Computed values

At the transition-state theory on optB88-vdW//r2SCAN+rVV10 level, the reaction HfCp(NMe2)3 → C11H22HfN3* + H* (by C-H scission; HfCp(NMe2)3 = (cyclopentadienyl)tris(dimethylamido)hafnium) at a full inhibitor layer of butanoic acid (bound by nPrCOOH → C4H7O2* + ½ H2; 6.1 per nm²), less one molecule per cell, on clean Cu(111) surface (1.48 nm² slab cell, gas phase at 10 Pa) (remark: not checked against measurements; a higher saddle may lie on the way; an unconfirmed saddle; the inhibitors move aside, over an unknown barrier; with estimated vibrations) shows an Arrhenius Ea of the reaction from the adsorbed state at 250 °C of 2.81 eV, a log10 of the first-order rate constant for reaction of the adsorbed species, in s⁻¹, at 250 °C of -14.3 and a log10 of the reaction probability per surface collision at 250 °C of -26.5.
At the transition-state theory on optB88-vdW//r2SCAN+rVV10 level, the reaction Ru(tmm)(CO)3 → C7H5O3Ru* + H* (by C-H scission; Ru(tmm)(CO)3 = tricarbonyl(trimethylenemethane)ruthenium) at a full inhibitor layer of butanethiol (bound by BuSH → C4H9S* + ½ H2; 6.1 per nm²) on clean W(110) surface (1.48 nm² slab cell, gas phase at 10 Pa) (remark: not checked against measurements; a structure isn't fully relaxed; from a constrained structure, not a true saddle; with estimated vibrations) shows an Arrhenius Ea of the reaction from the adsorbed state at 250 °C of 4.66 eV, a log10 of the first-order rate constant for reaction of the adsorbed species, in s⁻¹, at 250 °C of -34.6 and a log10 of the reaction probability per surface collision at 250 °C of -49.2.
At the transition-state theory on ωB97M-V//r2SCAN+rVV10 level, the reaction O-H* + GaMe3 → O-GaMe2* + CH4 (GaMe3 = trimethylgallium) at a full inhibitor layer of aniline (bound by aniline + OH* → C6H6N* + H2O; 4.2 per nm²), less one molecule per cell, on amorphous HfO2 with 6.7×10¹⁴ OH/cm² (1.19 nm² slab cell, gas phase at 10 Pa) (remark: not checked against measurements; one patch of a glass that a learned potential made; with estimated vibrations) shows an Arrhenius Ea of the reaction from the adsorbed state at 250 °C of 0.49 eV, a log10 of the first-order rate constant for reaction of the adsorbed species, in s⁻¹, at 250 °C of 3.9, a log10 of the backward rate constant (s⁻¹) at 250 °C of -8.5, a kB T² d ln k_des/dT for the gaseous product at 250 °C of 0.07 eV, a 250 °C desorption rate constant of the gaseous product, as log10(k/s⁻¹) of 11.9 and a log10 of the reaction probability per surface collision at 250 °C of -5.9.
According to transition-state theory on optB88-vdW//r2SCAN+rVV10, the reaction Ru(EtCp)(NC4H4) → C11H12NRu* + H* (by C-H scission, on the surface's metal atoms; Ru(EtCp)(NC4H4) = (ethylcyclopentadienyl)(pyrrolyl)ruthenium) at a full inhibitor layer of acetic acid (bound by AcOH → C2H3O2* + ½ H2; 5.6 per nm²) on clean (100) surface of TiN (1.78 nm² slab cell, gas phase at 10 Pa) (remark: not checked against measurements; from a constrained structure, not a true saddle; its electronic state is in doubt; with estimated vibrations) has an Arrhenius Ea of the reaction from the adsorbed state at 250 °C of 4.27 eV, a log10 of the first-order rate constant for reaction of the adsorbed species, in s⁻¹, at 250 °C of -28.0 and a log10 of the reaction probability per surface collision at 250 °C of -40.0.